DFT results

formula & space group & case & theory & smallest principal value of ħω_p [eV] & R at 250 nm [%] & LSPR quality factor −ε′/ε″ (λ = 250 nm) & L* & CIELAB a* & b* value \\
\hline
LiMg2In & Pmmn & wavelength: 250, thickness: 10 & DFT (PBE) & 3.71 & 84 & 4.17 & 93 & 0.00 & 0.00 \\